r²SCAN with HSE06 band edges run on Li2GeO3 [Cmc21], Sb on Ge's site (remark: further charges may be stable) finished: 0–0 transition energy for hole capture starting from charge state -1 = 3.49 eV, relaxation energy for hole capture in charge state -1 = 1.28 eV, mean phonon energy E_ph for capture of a hole by the -1 charge state = 54 meV, lower bound on the Huang–Rhys factor S for hole capture in charge state -1 = 23.5, classical energy barrier for hole capture by multiphonon emission at charge -1 = 0.96 eV, emission peak energy for radiative hole capture in charge state -1 = 2.21 eV
r2SCAN run on calcium palladium platinum germanide Ca2PdPt3Ge4 [P-4m2, No. 115], (100)-oriented surface, CaPdPtGe2-terminated, with CaPt2Ge2 beneath and, on the other side, CaPt2Ge2-terminated, with CaPdPtGe2 beneath finished: γ_avg = 0.97 J/m2, mean direction-averaged surface stress (tensile positive) = 1.4 N/m
r²SCAN with HSE06 band edges run on AlCuTeSe [Cc, No. 9], H in an interstitial position, Δμ at the growth limit of lowest defect ΔH_f (remark: further charges may be stable) finished: formation energy for E_F in the middle of the band gap = 1.55 eV
r²SCAN+rVV10 with HSE06 band edges run on C14H12Ag2N8S2 [Aea2, No. 41], C monovacancy, 8b (0.03, 0.22, 0.34), μ_i set by the competing phases the host would decompose into finished: formation energy for E_F in the middle of the band gap = 1.55 eV
r2SCAN run on Ti5Si3 [I4/mcm], (001) surface, ending in Si over 2 Ti and, on the other side, ending in 2 Ti over TiSi2 finished: γ_avg = 2.16 J/m2, mean direction-averaged surface stress (tensile positive) = 1.1 N/m
r²SCAN with HSE06 band edges run on 4H-silicon carbide, Mg incorporated on the Si sublattice, 2a (0, 0, 0) (remark: further charges may be stable) finished: (-/2-) double acceptor level above the valence band = 1.28 eV, (-/2-) double acceptor level below the conduction band = 1.86 eV
r2SCAN run on wurtzite gallium nitride [P6_3mc, No. 186], Sn–H defect pair (Sn_Ga–H_i) finished: metastable (2+/+) double donor level above the valence band = 1.94 eV, metastable (+/0) donor level above the valence band = 1.04 eV
DD-RSH-CAM run on barium tin sulfide BaSnS3 [Pnma, No. 62], H in an interstitial position (remark: further charges may be stable) finished: (+/0) donor level above the valence band = 1.92 eV, (+/0) donor level below the conduction band = 0.10 eV, (0/-) acceptor level above the valence band = 1.97 eV, (0/-) acceptor level below the conduction band = 0.06 eV
r2SCAN run on ZnBaPF [P4/nmm, No. 129], (102)-oriented surface, ZnF-terminated, with Ba beneath finished: surface energy = 0.52 J/m2
r2SCAN run on Nb5GaSb2 [I4/mcm], (101) surface, ending in Nb over Sb finished: surface energy = 1.70 J/m2
r²SCAN with HSE06 band edges run on silver scandium indium oxide Ag2ScInO4 [P-3m1, No. 164], Sc monovacancy (remark: further charges may be stable) finished: number of singly occupied orbitals in the +1 charge state = 0.00, number of singly occupied orbitals in the -1 charge state = 0.00, number of singly occupied orbitals in the -2 charge state = 1, number of singly occupied orbitals in the -3 charge state = 0.00
HSE06 run on Ba2InTaO6 [Fm-3m], (100) surface, ending in InTaO4 over O, from the bulk band edges finished: VBM depth below vacuum = 6.87 eV